Simulation summary

Task: estimate the DSH result for NbO₄Tl [P2/c, No. 13].
Answer: theoretical electronic band gap 4.22 eV

Q: What does PBEsol give for AgAuMn [I4mm, No. 107]?
A: The theoretical electronic band gap is 0.00 eV.

Q: What does PBEsol give for W5Ni [Cmmm]?
A: The theoretical electronic band gap is 0.00 eV.

Task: estimate the r2SCAN result for As₄CoRh₃S₄ [R3, No. 146].
Answer: theoretical electronic band gap 1.14 eV

Task: estimate the GW (G0W0@r2SCAN) result for pentafluorophenylsilver (AgC₆F₅) [Cmcm, No. 63].
Answer: theoretical electronic band gap 4.99 eV

Task: estimate the sX-LDA result for GeSe₃Ti [R-3, No. 148] (remark: doubtful: a missing or small moment may come from starting with too little spin, or none).
Answer: theoretical electronic band gap 0.00 eV

Q: What does AM05 give for AuMgRbTe₂ [Cmme, No. 67]?
A: The theoretical electronic band gap is 2.07 eV.

Task: estimate the M06-SX result for CdI₃ [C2, No. 5].
Answer: theoretical electronic band gap 3.18 eV

Q: What does evGW@r2SCAN give for C4H11NO2Se [Pmn21] (on the lattice of C4H11NO2S)?
A: The theoretical electronic band gap is 8.01 eV.

Task: estimate the PBEsol+DMFT result for Co₃Cu₂Ni [C2/m, No. 12].
Answer: theoretical electronic band gap 0.00 eV

Q: What does r2SCAN give for CsI₆MnSc [P312, No. 149]?
A: The theoretical electronic band gap is 2.29 eV.

Q: What does WC give for Ba₂O₅Sc₂ [Pbam, No. 55] (at 8 GPa)?
A: The theoretical electronic band gap is 2.84 eV.

Q: What does r2SCAN give for Pd₆Si [P4/mmm, No. 123] (with the lattice vectors of Au₆Si)?
A: The theoretical electronic band gap is 0.00 eV.

Q: What does r2SCAN give for silica (SiO₂) [P6₂22, No. 180] (+0.8% uniaxial strain parallel to [0001])?
A: The theoretical electronic band gap is 6.26 eV.
Experimentally, unstrained SiO2 (quartz, P3121) has a band gap of 9.0 eV (approximate).

Q: What does r2SCAN give for CuAl2-type dimolybdenum boride (+0.5% uniaxial strain parallel to [001])?
A: The theoretical electronic band gap is 0.00 eV.
Measurements on unstrained Mo2B (I4/mcm) find a band gap of 0 eV (a metal, no gap).

Task: estimate the PBEsol+DMFT result for Lu₅TiZn₆ [Immm, No. 71] (with the lattice vectors of Y₅TiZn₆).
Answer: theoretical electronic band gap 0.00 eV

Q: What does HSE06 give for Ca₂CuFe₂ [Immm, No. 71] (remark: not the ground state; doubtful: it relaxed to a cell whose proportions differ from the given one's by over 8%)?
A: The theoretical electronic band gap is 0.00 eV.

Task: estimate the GW (G0W0@HSE06) result for carbon dioxide (CO₂) [Pbcn, No. 60] (at 4.5 GPa).
Answer: theoretical electronic band gap 10.86 eV

Task: estimate the PBEsol+SOC result for MnCo2PtNi4 [P4/mmm].
Answer: theoretical electronic band gap 0.00 eV

Task: estimate the DD-RSH-CAM result for C6H8Br4Hg2N2 [P-1].
Answer: theoretical electronic band gap 5.45 eV

Q: What does HSE06 give for AgGa [Pm-3m, No. 221]?
A: The theoretical electronic band gap is 0.00 eV.

Q: What does HSE06 give for LiMnBiO [Pmma]?
A: The theoretical electronic band gap is 0.00 eV.

Task: estimate the PBEsol result for AlPdTi [P6₃/mmc, No. 194].
Answer: theoretical electronic band gap 0.00 eV

Task: estimate the M08-HX result for Mg₃S₆Se₂Zn₅ [P3m1, No. 156] (with the lattice vectors of Cd₃Zn₅S₆Se₂).
Answer: theoretical electronic band gap 5.04 eV

Q: What does HISS give for ZnMoN2 [P-6m2]?
A: The theoretical electronic band gap is 0.00 eV.

Task: estimate the r2SCAN result for MnIn12 [Im-3] (at 3 GPa).
Answer: theoretical electronic band gap 0.00 eV

Task: estimate the PBEsol result for AsBiSe [Pnma, No. 62].
Answer: theoretical electronic band gap 0.00 eV

Task: estimate the HSE06 result for AgMgPt₄ [F-43m, No. 216].
Answer: theoretical electronic band gap 0.00 eV

Q: What does GW (G0W0@r2SCAN) give for Hg₃MgS₄ [R3m, No. 160] ((0001) in-plane biaxial strain of +1.6%)?
A: The theoretical electronic band gap is 0.69 eV.

Task: estimate the r2SCAN result for FeCo4Ga3 [P4/mmm].
Answer: theoretical electronic band gap 0.00 eV

Task: estimate the r2SCAN result for BaO₆W₂ [P-31m, No. 162].
Answer: theoretical electronic band gap 0.00 eV

Task: estimate the r2SCAN result for RuNi2Al3 [P-3m1].
Answer: theoretical electronic band gap 0.00 eV